Calculated properties

1. reaction iPr-amd* → CH3CH(CH3)NC(CH2)NCH(CH3)CH3* + H* on Al/Cu-terminated η2-CuAl(001) (axes b < c < a), iPr-amd: N,N'-diisopropylacetamidinate: r2SCAN+rVV10//rev-vdW-DF2 (remark: not checked against measurements) reaction energy for separately adsorbed reactants and products 0.39 eV
2. a-InZnO (In:Zn = 2:1), O atom (neighbours In at 2.10 Å (which has 5 O), In at 2.12 Å (4 O), Zn at 2.18 Å (4 O), In at 2.27 Å (5 O); 2.89 Å from the defect) at an O vacancy (charge 0; the missing O was bonded to 3 In and 1 Zn; nearest metals In at 1.2 Å, In at 2.2 Å, In at 2.4 Å, Zn at 2.6 Å and In at 3.6 Å): HSE06 on r2SCAN geometries (remark: such values missed their lab check; a learned potential made the glass; it may ionize in a larger cell) ¹⁷O C_Q 1.91 MHz, quadrupolar asymmetry parameter η_Q 0.62
3. α-Al2O3, Fe interstitial defect (Fe_{i}), total spin moment of 2 μB in the +4 charge state and 1 μB in the +3 charge state: HSE06 hybrid DFT (remark: an unsure charge correction; such values missed their lab check) structural relaxation energy of the q = +4 state from the atomic positions of the q = +3 state 0.98 eV, S (q = +4, from the q = +3 geometry) 12, ħω_eff, charge state q = +4, along the +4/+3 configuration coordinate 72 meV, structural relaxation energy of the q = +3 state from the atomic positions of the q = +4 state 1.01 eV, S (q = +3, from the q = +4 geometry) 12, ħω_eff, charge state q = +3, along the +4/+3 configuration coordinate 74 meV
4. monoclinic HfO2(010) sandwiched between Mo(110) electrodes with 5.6 additional O atoms/nm², Hf atom (bonded to 7 O at 1.97 to 2.34 Å; bonded to the added O; 2.8 Å into the monoclinic HfO2(010) from the electrode's outer plane) at interstitial O (3.8 Å into the monoclinic HfO2(010) from the electrode's outer plane) in a stack: LAK ΔSCF on r2SCAN geometries (remark: atoms' shifts narrowly missed their lab check; one small model of the interface; includes a wider rearrangement of the stack; atoms move off their sites; a final state screened by an electron from the metal, up to 1 eV under the poorly screened one; the oxide's binding energies are probably too high) E_B^F(Hf 4f, solid) − E_B^V(Hf 4f, HfF4 gas) -8.57 eV
5. amorphous oxide with a metal composition of In:Ga:Zn = 1:3:2, O atom (bonded to 2 Ga and 1 Zn; 2.06 Å from the defect) at an O vacancy holding two H (charge +2; as one H on metal and a hydroxyl; the missing O was bonded to 1 Ga and 3 Zn; nearest metals Zn at 1.8 Å, Zn at 1.9 Å, Ga at 2.2 Å, Zn at 2.9 Å and Ga at 3.3 Å): r2SCAN meta-GGA (remark: not checked against measurements; a learned potential made the glass; without the cell's charged background, about 0.2 eV higher per unit of positive charge; with the core hole its sign may differ) initial-state contribution to the O 1s binding energy shift from the average over O atoms in the defect-free film -0.06 eV, initial-state ΔBE(O 1s) vs. the same atom without the defect 0.10 eV
6. the reaction PtF6(g) + 3 chd(g) → Pt(s) + 3 C6H6(g) + 6 HF(g), chd: 1,3-cyclohexadiene: rev-vdW-DF2 (remark: this method missed its lab check, putting depositions too far uphill) reaction energy without zero-point or thermal corrections -9.14 eV, Δ_rG at 200 °C, p_i = 1 bar for every gas -12.48 eV, Δ_rG at 300 °C, p_i = 1 bar for every gas -13.13 eV, Δ_rG at 400 °C, p_i = 1 bar for every gas -13.78 eV
7. zinc-blende InP (F-43m), vacancy of P next to interstitial H, charge +1, spin 1/2, about Cs symmetry: PBEsol on HSE06 geometries (remark: this charge is never the stable one) N↑ − N↓ summed over all H atoms 0.09 electrons, N↑ − N↓ summed over all In atoms 0.55 electrons, N↑ − N↓ summed over all P atoms 0.36 electrons
8. unpassivated Co(0001) surface, reaction Cl* + H* → HCl (ligand's removal by adsorbed hydrogen; following HCl → Cl* + H*), 0.84 nm² slab cell: r2SCAN+rVV10 net charge of the reacting Cl atom from Bader analysis of the transition state -0.32 e, net charge of the reacting H atom from Bader analysis of the transition state 0.30 e
9. Ge(100)-p(2×2) with tilted dimers and no adsorbates, reaction InMe2* → InMe* + Me* (further dissociation; following InMe3 → InMe2* + Me*; the grafted In is bonded to two Ge of the surface), 1.28 nm² slab cell: r2SCAN+rVV10 product-state bond length of the newly formed C–Ge bond 1.98 Å
10. Mo3Si (Pm-3n), N atoms randomly occupying interstitial sites, N_defects/N_sites = 6.2/100: DFT (PBEsol) N(E_F) 0.51 states/(eV atom)
11. gaseous EtCOMe, name: 2-butanone: G0W0@ωB97X-D3(BJ)//ωB97X-D3(BJ) vertical ionization energy from occupied level 1 (counted from the HOMO, degenerate levels as one) 9.8 eV, vertical ionization energy from occupied level 2 (counted from the HOMO, degenerate levels as one) 12.6 eV, vertical ionization energy from occupied level 3 (counted from the HOMO, degenerate levels as one) 13.2 eV, vertical ionization energy from occupied level 4 (counted from the HOMO, degenerate levels as one) 14.5 eV, vertical ionization energy from occupied level 5 (counted from the HOMO, degenerate levels as one) 15.0 eV, vertical ionization energy from occupied level 6 (counted from the HOMO, degenerate levels as one) 15.4 eV
12. TiN(100) with 3 Cl substituted for each N at 2.8 per nm², from the bare surface, recoil ejection of TiCl from the surface, 10.74 eV recoil along the outward surface normal applied to TiCl as a unit, bridging ligands included, 1 Ti-N, 3 Ti-Cl and 1 Cl-Ti surface bonds, Ti 0.48 Å beneath the topmost atom, 0.71 nm² supercell, T = 0 K, single MD trajectory: r2SCAN molecular dynamics increase in potential energy at t = 89.75 fs 5.52 eV, increase in potential energy at t = 110.06 fs 6.22 eV, increase in potential energy at t = 132.97 fs 6.67 eV, increase in potential energy at t = 159.8 fs 6.89 eV
13. ZrO2 + 6.25 at.% K (cation basis), orthorhombic Pbca, antipolar, with 4.69% of O sites empty to balance the dopant charge, no applied stress, one SQS realization with cell contents Zr30K2O61: r2SCAN meta-GGA (remark: not checked against measurements) shortest edge length of the pseudo-cubic unit cell 5.040 Å, middle pseudocubic lattice parameter 5.165 Å, longest pseudocubic lattice parameter 5.286 Å
14. amorphous In-Ga-Zn oxide (In:Ga:Zn = 3:1:1), Ga atom (neighbours O at 1.87, 1.91 and 1.96 Å; nearest metal Ga at 2.89 Å; 1.64 Å from the defect) with the most spin in its sphere at an O vacancy with one H 2.4 Å away (charge 0; as H on metal; the missing O was bonded to 3 In and 1 Ga; the metals nearest to the vacant site are Ga at 1.6 Å, In at 2.3 Å, In at 2.5 Å, In at 3.6 Å and Ga at 3.8 Å): LAK on r2SCAN geometries (remark: a learned potential made the glass; it may ionize in a larger cell; this form is never the stable one in HSE06) s-channel spin population in the atom's projector augmented-wave sphere 0.180 electrons, on-site p spin magnetisation within the PAW radius 0.090 electrons, net spin of d character in the atom's projector augmented-wave sphere 0.005 electrons
15. TaAs (I41md), suspended (001)-oriented film, 0.59 nm in thickness,, non-symmetric slab, 4 layers of atoms, tantalum-terminated upper face decorated with ordered oxygen adatoms at an areal density of 8.4 nm⁻²: r2SCAN meta-GGA O height above the topmost atom of the film 1.00 Å, shortest O–Ta adsorbate–substrate distance 1.99 Å
16. sinoite (Si2N2O), diffusion of interstitial Ni, path: the lowest for long-range travel along one line, charge +1: r2SCAN meta-GGA (remark: a rival form or path lies close; the supercell may bias an open shell's anisotropy; not checked against measurements) slope of migration energy vs. tensile biaxial strain in the (001) plane -63 meV/%, dE_m/dε (uniaxial stress ∥ [100], tensile ε > 0) 7 meV/%
17. Nb2N (P-31m), Ge substituting for N (GeN), energetically preferred site among the inequivalent ones: RPBE on r2SCAN geometries (remark: not checked against measurements) heat of solution of germanium (references: bulk Ge, N2) 4.87 eV
18. ZnSe (F-43m) with As on 3.12% of the Se sites (6.9×10²⁰ cm⁻³), periodic array of neutral dopants, at the undoped r2SCAN lattice: r2SCAN meta-GGA (remark: not checked against measurements) SOC-induced change in E_VBM − E_F (undoped host, rigid-band approximation, same hole concentration) 0.086 eV
19. intermediate of the gas-phase reaction MoH2Cp2 + Si(OCH3)(OSiH3)3 → MoH(OSi(OSiH3)3)Cp2 + CH4, singlet, whose only reacting bonds are the old Mo-H and the new C-H; second reactant: a molecular model of a methoxy group; surface modeled: silica: ωB97X-D3(BJ) r_Mo–H (bond cleaved in the reaction) 2.00 Å, Mayer bond order for the molybdenum–hydrogen bond that undergoes cleavage in the reaction 0.18, r_C–O (bond cleaved in the reaction) 2.96 Å, Mayer bond order for the carbon–oxygen bond that undergoes cleavage in the reaction 0.00, distance between the Mo and O atoms that become bonded in the reaction 3.63 Å, molybdenum-oxygen bond order from Mayer analysis for the bond that the reaction forms 0.00
20. HfZrO4 (Pc), La on Zr's site, net spin 1 μB at charge 0 and 0 μB at charge -1: HISS (remark: the same atoms are lower as another defect; this method missed its lab check) transition level ε(0/-) measured from the VBM 1.18 eV, transition level ε(0/-) measured down from the CBM 5.32 eV
21. a-InGaO (In:Ga = 2:1), In atom (bonded to 5 O; to 6 O without the defect; 3.92 Å from the defect) at an O vacancy holding two H (charge +2; as one H on metal and a hydroxyl; the missing O was bonded to 1 In and 2 Ga; nearest metals Ga at 1.8 Å, Ga at 2.0 Å, In at 2.6 Å, In at 3.3 Å and In at 3.3 Å): r2SCAN meta-GGA (remark: such values missed their lab check, which had only other elements; a learned potential made the glass; includes a lasting rearrangement of the glass; the sign means little, as η is near 1) ¹¹⁵In C_Q 95 MHz, quadrupolar asymmetry parameter η_Q 0.92
22. aqueous oxidation of the Si-Si bond of SiF3-SiH2CH3 (a cluster model of carbon-doped silicon) by H2O2, 3 more waters included explicitly, 1 mol dm⁻³ etchant, oxidation proceeds stepwise: ωB97M-V/C-PCM//B3LYP-D4 (remark: this method missed its lab check; the change with temperature is unreliable) per-bond log10 TST rate (rate in s⁻¹) for 1 M etchant at T = 80 °C -1.1
23. ordered ZnSe0.25S0.75 (P-43m), Br substituting for Se (BrSe), atomically ordered alloy: HSE06 + a hydrogenic model with r2SCAN's band mass (remark: the host's gap may be too narrow; this method missed its lab check) transition level ε(+/0) measured from the VBM 3.00 eV, transition level ε(+/0) measured down from the CBM 0.03 eV
24. gas-phase reaction Mo(N(CH3)2)4 + cyclo[NHSiH2NHSiH2] → Mo(NHSiH2NHSiH2N(CH3)2)(N(CH3)2)3, second reactant: a molecular model of a silazane ring of two Si; surface modeled: silicon nitride: transition-state theory with Eckart tunneling on r2SCAN-D4//ωB97X-D3(BJ) (remark: not checked against measurements; a structure keeps a stray imaginary mode; part of the path wasn't followed, so the barrier may be higher; one step's saddle wasn't found in DFT; overstated, as the saddle lies below the reactants) log10 of the bimolecular rate constant in cm³/(molecule·s) at 100 °C (high-pressure limit) -16.4, log10 of the bimolecular rate constant in cm³/(molecule·s) at 200 °C (high-pressure limit) -16.2, log10 of the bimolecular rate constant in cm³/(molecule·s) at 300 °C (high-pressure limit) -16.1, log10 of the bimolecular rate constant in cm³/(molecule·s) at 400 °C (high-pressure limit) -15.9